Calculated properties

Q: What does PBEsol give for Co<sub>2</sub>PdNi [P3m1, #156]?
A: The formation energy is 0.07 eV per atom.

Task: estimate the LDA result for Ba<sub>2</sub>SbSnP (100) [P2<sub>1</sub>/m, #11] (t<sub>film</sub> = 14.7 Å).
Answer: surface energy 0.42 J/m²

Task: estimate the r²SCAN+SOC result for the (10-10) surface of TiRhAs [P-62m] (11.1 Å film).
Answer: work function 3.90 eV

Q: What does PBEsol give for Pb<sub>3</sub>SSe<sub>2</sub> [P-1, #2]?
A: The theoretical gap between filled and empty levels is 0.176 eV.

Q: What does r2SCAN give for PtNi<sub>3</sub>Cu<sub>2</sub>Al<sub>4</sub> [P3m1, #156]?
A: The volume is 13.7 Å³ per atom.

Q: What does r2SCAN give for B substituting for C (next to 3 Hf and 3 Zr) in Hf3Zr2C2N3 [Cm] (1 in 6)?
A: The density of states within about 0.4 eV of the Fermi level is 0.236 states/eV per atom.

Task: estimate the PBEsol+SOC result for Mg<sub>2</sub>FeTaO<sub>6</sub> [R3, #146] (remark: not the ground state).
Answer: theoretical gap between filled and empty levels 0.760 eV

Task: estimate the PBEsol result for a neutral Zr-on-V antisite in Zr2VAl3 [R-3m] (24-atom cell).
Answer: mean outward shift of the defect site's first shell of neighbours 0.093 Å and largest shift of a host atom 0.101 Å

Q: What does r2SCAN give for MgCd<sub>5</sub>Te<sub>6</sub> [P2, #3]?
A: The lattice constant a is 6.542 Å, the lattice constant b is 6.542 Å and the lattice constant c is 10.34 Å.

Q: What does r²SCAN+rVV10 give for CoTe [P4/nmm, #129]?
A: The lattice constant a is 3.711 Å and the lattice constant c is 6.042 Å.

Q: What does r²SCAN+D3(BJ) give for a sheet of ScHCl [R-3m] (1 layer)?
A: The theoretical band gap is 0.00 eV.

Q: What does PET-OMAD-S (machine-learned potential) give for a Sb<sub>Bi</sub> center (next to 6 Hf) in Hf<sub>3</sub>TiBi<sub>2</sub>P<sub>2</sub> [P3m1, #156] (1/8 substitution)?
A: The substitution energy is -0.68 eV.

Q: What does PBEsol give for a neutral V<sub>Mg</sub> center in Mg<sub>2</sub>Pt<sub>6</sub>B [Fm-3m, #225] (36-atom host supercell, chemical potentials taken from the elemental phases)?
A: The formation energy is 3.75 eV.

Q: What does PBEsol give for a Sn<sub>Ga</sub> center (site 2 of 3) in Y<sub>2</sub>RuNi<sub>3</sub>Ga<sub>4</sub> [P-4m2, #115] (1/16 substitution)?
A: The substitution energy is 0.28 eV.

Q: What does PBEsol give for Re substituting for Ga in Ga2Te5 [I4/m] (1 in 8)?
A: The substitution energy is 3.65 eV.

Task: estimate the r2SCAN result for Heusler NbCo<sub>2</sub>Al (110) (t<sub>film</sub> = 4.2 Å) (remark: doubtful).
Answer: work function 4.36 eV